CsS₃ [P-1, triclinic]; DFT (PBE); density: 2.76 g/cm³; energy above competing phases: 6 meV/atom; cohesive energy: 3.03 eV/atom; vs measured: density = 3.076 g/cm³ (triclinic)
CdTlCsBr₄ [Ama2, orthorhombic]; DFT (PBE); density: 4.12 g/cm³; energy above competing phases: 1 meV/atom; cohesive energy: 2.45 eV/atom
perovskite TiYO₃; DFT (r2SCAN); density: 5.33 g/cm³; energy above competing phases: 22 meV/atom; cohesive energy: 7.00 eV/atom
PdTmGe [Imm2, orthorhombic]; DFT (PBE); density: 10.07 g/cm³; states at Fermi level: 0.37 per eV per atom
Ti₇Be₃N₉ [R3m, rhombohedral]; DFT (PBE); density: 4.79 g/cm³; energy above competing phases: 37 meV/atom; cohesive energy: 6.54 eV/atom; states at Fermi level: 0.34 per eV per atom
IrTeCl [P6₃mc, hexagonal]; r²SCAN+rVV10; density: 8.26 g/cm³; energy above competing phases: 57 meV/atom; cohesive energy: 4.26 eV/atom
CrAlGe [Fdd2]; DFT (PBE); density: 6.03 g/cm³; energy above competing phases: 5 meV/atom; cohesive energy: 3.86 eV/atom; states at Fermi level: 0.34 per eV per atom
ThYB₄ [Immm, orthorhombic]; DFT (r2SCAN); density: 7.76 g/cm³; energy above competing phases: 82 meV/atom; cohesive energy: 6.32 eV/atom; states at Fermi level: 0.38 per eV per atom
OsMoB [Pnma, orthorhombic]; DFT (r2SCAN); density: 13.78 g/cm³; energy above competing phases: 251 meV/atom; cohesive energy: 6.75 eV/atom; states at Fermi level: 0.70 per eV per atom
Cu3Fe5O9 [P31m]; DFT (r2SCAN); density: 5.41 g/cm³; energy above competing phases: 102 meV/atom; cohesive energy: 4.84 eV/atom
NbYC₂ [Pnma, orthorhombic], spin polarization neglected; DFT (r2SCAN); density: 6.12 g/cm³; cohesive energy: 6.98 eV/atom; states at Fermi level: 0.264 per eV per atom
ZrSrBaO₄ [I4mm, tetragonal]; DFT (r2SCAN); density: 5.56 g/cm³; energy above competing phases: 48 meV/atom; cohesive energy: 6.35 eV/atom
InCuGeS₄ [Imma, orthorhombic]; r²SCAN+rVV10; density: 4.68 g/cm³; energy above competing phases: 59 meV/atom; cohesive energy: 3.79 eV/atom; vs measured: InCuGeS4 (tetragonal): density = 4.02 g/cm³ (directly measured density)
Pt₃Cs₂S₄ [Fmmm, orthorhombic]; DFT (r2SCAN); density: 6.59 g/cm³; energy above competing phases: -29 meV/atom; cohesive energy: 4.25 eV/atom
MnLa₃N₅ [I4/mcm, tetragonal]; DFT (PBE); density: 6.78 g/cm³; energy above competing phases: -71 meV/atom; cohesive energy: 5.83 eV/atom; states at Fermi level: 0.44 per eV per atom
OsSmLi [P4/nmm, tetragonal], spin polarization neglected; DFT (r2SCAN); density: 8.98 g/cm³; states at Fermi level: 0.663 per eV per atom